α-quartz silica, Sn–Cu defect pair (Sn_Si–Cu_i), charge +2, spin 1/2, about C1 symmetry, nucleus: Cu with 4 O at 1.87 to 2.22 Å, part of the defect and with the most spin by r2SCAN on HSE06 geometries (remark: transition-metal guests' couplings missed their lab check; much of the isotropic part may be the PAW potential's error; the orbital term is left out, and may be large) -> isotropic hyperfine coupling constant a_iso for ⁶³Cu 77.9 MHz
aminated m-HfO2(001) (bridging NH2: 3.8 nm⁻², bridging OH: 3.8 nm⁻²), band of the bend of OH bonded to two Hf (the higher in wavenumber of 2 such; 3 modes per cell) at the reacting site before the step N-H* + MoO2Cl2 → N-MoO2Cl* + HCl, 1.1 nm² cell by rev-vdW-DF2 (remark: such values missed their lab check in r2SCAN+rVV10) -> intensity-weighted harmonic frequency ΣI_iω_i/ΣI_i 1198 cm-1